Computed values

| compound | space group | system | method | result |
|---|---|---|---|---|
| orthorhombic vanadium dioxide(100) | No. 63 | 8.4 Å slab | HSE06 | VBM depth below vacuum 6.5 eV |
| Mo3Ru2Ni | P-6m2 | (11-20) surface, 5.4 Å film | HSE06 | mean density of states in a window of roughly ±0.2 eV centred on E_F 0.716 states/eV per atom |